DFT results

Crystal, Symmetry, Theory, Remark, Result
Cs2TeSOF4, Cm, OFR2, doubtful, directionally averaged hole effective mass (harmonic mean) 3.191 m0
AsP3Te6, Cm, HSE06+D3(BJ), -, "directionally averaged hole effective mass (harmonic mean) 0.109 m0; E_mix (ref. As2Te3 and P2Te3, both C2/m) 0.343 meV per atom"
Li2ZnGeTe4, I-4, r²SCAN, -, directionally averaged hole effective mass (harmonic mean) 0.356 m0
RbSbTe2, R3m, GGA-PBEsol, -, directionally averaged hole effective mass (harmonic mean) 0.972 m0; polycrystalline shear modulus in the Voigt-Reuss-Hill approximation 14.92 GPa; isotropic Young's modulus in the Voigt–Reuss–Hill (VRH) scheme 38.08 GPa; elastic constant C11 46.38 GPa; elastic constant C12 18.54 GPa
CaSrMgMoO6, F-43m, MS0, doubtful, directionally averaged hole effective mass (harmonic mean) 1.337 m0
CsLiTeBr4Cl2, C2, GGA-PBEsol, doubtful, directionally averaged hole effective mass (harmonic mean) 5.876 m0
Na2PbCdCl6, R3, OFR2, -, directionally averaged hole effective mass (harmonic mean) 1.885 m0
InB4N5, Imm2, vdW-DF-cx, -, directionally averaged hole effective mass (harmonic mean) 1.003 m0
Cs2RbKF4, P2/m, GGA-PBEsol, doubtful, directionally averaged hole effective mass (harmonic mean) 2.414 m0
Ca3SbBr2Cl, P4/mmm, WC, -, directionally averaged hole effective mass (harmonic mean) 0.322 m0
AuGaTe2, I-42d, HSE06, doubtful: the gap is so narrow that the bands may be inverted, directionally averaged hole effective mass (harmonic mean) 0.061 m0
cubic perovskite CsHgF3, Pm-3m, LDA, doubtful, directionally averaged hole effective mass (harmonic mean) 0.743 m0